First-principles data

hexagonal Ti4InO3 (P63/mmc, hexagonal) by r2SCAN meta-GGA → calculated density 6.123 g/cc, mean distance to the closest neighbouring atom 2.236 Å, a-axis length 3.011 Å, lattice parameter c 24.46 Å, average nearest-neighbor distance at the 6-coordinate O site 2.140 Å
YNiSb (F-43m), -1.6% biaxial strain in the (001) plane by r2SCAN meta-GGA → calculated density 7.225 g/cc, mean distance to the closest neighbouring atom 2.720 Å, shortest center-to-vertex distance in the Ni coordination polyhedron 2.720 Å, maximum distance from Ni to its first-shell neighbors 2.720 Å, lattice strain Δd/d_0 of the (001) planes 0.753 %
tetragonal MnFeCoPd (I-4m2, tetragonal) by GGA-PBEsol (remark: not the ground state) → calculated density 9.844 g/cc, mean distance to the closest neighbouring atom 2.542 Å, a-axis length 3.605 Å, lattice parameter c 7.168 Å, average nearest-neighbor distance at the 12-coordinate Pd site 2.544 Å
hexagonal ZrClI3 (P63mc, hexagonal) by HSE06+D3 → calculated density 3.413 g/cc, mean distance to the closest neighbouring atom 2.532 Å, a-axis length 8.960 Å, average Zr-site bond length (first coordination sphere) 2.311 Å
tetragonal YbMn2Ga2 (I4/mmm, tetragonal) by GGA-PBEsol (remark: not the ground state) → calculated density 8.398 g/cc, mean distance to the closest neighbouring atom 2.568 Å, a-axis length 3.873 Å, lattice parameter c 11.13 Å, average nearest-neighbor distance at the 5-coordinate Ga site 2.474 Å
rhombohedral MgBe2Zn2S5 (R3m, rhombohedral), R3m chemical order, 10% hetero-pairs by HSE06 hybrid DFT → calculated density 3.057 g/cc, mean distance to the closest neighbouring atom 2.219 Å, a-axis length 3.697 Å, lattice parameter c 91.81 Å
orthorhombic WCu5 (Amm2, orthorhombic) by r2SCAN meta-GGA → calculated density 11.19 g/cc, mean distance to the closest neighbouring atom 2.518 Å, a-axis length 4.249 Å, b-axis lattice constant 2.518 Å, lattice parameter c 13.91 Å, average nearest-neighbor distance at the 12-coordinate Cu site 2.594 Å
beta-tin Si (I41/amd, tetragonal) by r²SCAN+rVV10 → calculated density 3.071 g/cc, mean distance to the closest neighbouring atom 2.478 Å, a-axis length 4.774 Å, lattice parameter c 2.665 Å, minimum distance from Si to any other atom 2.478 Å [observed: Si (Fd-3m): density = 2.3 g/cm³ (bulk)]
monoclinic AlCu6 (C2/m, monoclinic) by GGA-PBEsol → calculated density 8.248 g/cc, mean distance to the closest neighbouring atom 2.513 Å, a-axis length 8.465 Å, b-axis lattice constant 2.626 Å, lattice parameter c 7.411 Å, lattice angle β of the conventional cell 93.83 °
CuNbSe3 (C2/m) by r2SCAN meta-GGA → calculated density 5.566 g/cc, mean distance to the closest neighbouring atom 2.352 Å, a-axis length 12.46 Å, b-axis lattice constant 11.07 Å, lattice parameter c 6.914 Å, lattice angle β of the conventional cell 100.1 °
hexagonal YbPd3B2 (P6/mmm, hexagonal) by r2SCAN meta-GGA → calculated density 10.46 g/cc, mean distance to the closest neighbouring atom 2.391 Å, a-axis length 5.391 Å, lattice parameter c 3.240 Å, average nearest-neighbor distance at the 4-coordinate Pd site 2.246 Å
BaSrCrNbO6 (F-43m), spins alternating (001) planes by r2SCAN meta-GGA → calculated density 6.101 g/cc, mean distance to the closest neighbouring atom 2.157 Å
monoclinic Zr4GeSSe9 (Cm, monoclinic) by r²SCAN+D3(BJ) → calculated density 5.252 g/cc, mean distance to the closest neighbouring atom 2.617 Å, a-axis length 22.98 Å, b-axis lattice constant 3.729 Å, lattice parameter c 9.011 Å, lattice angle β of the conventional cell 104.8 °
MgYNi4 (F-43m), -2% uniaxial strain along [110] by r2SCAN meta-GGA → calculated density 6.970 g/cc, mean distance to the closest neighbouring atom 2.548 Å, shortest center-to-vertex distance in the Mg coordination polyhedron 2.827 Å, maximum distance from Mg to its first-shell neighbors 3.008 Å, average Poisson strain 0.597 %
Ti3Ru5 (P4/mmm) by r2SCAN meta-GGA → calculated density 9.410 g/cc, mean distance to the closest neighbouring atom 2.598 Å, a-axis length 3.042 Å, lattice parameter c 12.38 Å, average nearest-neighbor distance at the 14-coordinate Ru site 2.834 Å
tetragonal Sr2CoPt3Si4 (P-4m2, tetragonal) by r2SCAN meta-GGA → calculated density 8.654 g/cc, mean distance to the closest neighbouring atom 2.602 Å, a-axis length 4.237 Å, lattice parameter c 9.960 Å, average nearest-neighbor distance at the 4-coordinate Co site 2.429 Å